{"formula": "C2H2 adsorbed on Ir(111)-(2×2)-O with 0.25 ML O in fcc hollows", "case": "0.98 intact molecules per nm²", "xc": "vdW-DF2", "remark": "a bond of the surface opens", "shortest bond from adsorbate C to surface O [Å]": 1.27}